Within r2SCAN ΔSCF, a beryllium–phosphorus defect pair (BeIn–PIn) in indium monophosphide (charge -1, atom: Be with 4 P at 2.22 Å, part of the defect) (remark: such values missed their lab check, which had only other elements; one k-point can split like atoms by about 0.3 eV; functionals differ on Be's initial-state shifts) is found to have an initial-state part of the Be 1s shift (relative to Be on In's site at charge -1) of -0.13 eV and a final-state (screening) part of the Be 1s shift (relative to Be on In's site at charge -1) of -0.07 eV.